Calculated properties

Crystal  System  Functional  Remark  Bader charge of Hf (with the core hole, counting its charge) [e]
monoclinic HfO2 (-111) surface after fluorination (18.3 × 10¹⁴ F atoms/cm²)  surface Hf atom (bonded to 4 F and 4 O; 2.2 Å below the adsorbate-free surface's top heavy atom) beside intact adsorbed ZnEt2, surface concentration Γ = 0.76 nm⁻²  r2SCAN on r2SCAN+rVV10 geometries  the surface is metastable, as it has a lower form; a bond of the surface opens; less sure, as electrons probably drifted into a level that the hole pulls down  2.92